DFT results

When the reaction Zn(C2H5)2(g) → ZnC2H5* + C2H5* (dissociative adsorption; ZnC2H5 goes to the As atom and C2H5 to the In atom) at two bonded surface atoms (bare In and bare As) on clean InAs(110) surface (cell cross-section 1.57 nm² parallel to the surface) is calculated with r2SCAN+rVV10, the length of the new Zn-As bond in the product is 2.32 Å and the length of the new C-In bond in the product is 2.20 Å.